{"compound": "cyclo[CCHCHCH(O)CHCH]* → cyclo[CCCHCH(O)CHCH]* + H* on Ir(100)", "method": "RPBE//rev-vdW-DF2", "ETS − EIS, with the adsorbed reactant as initial state [eV]": 0.52}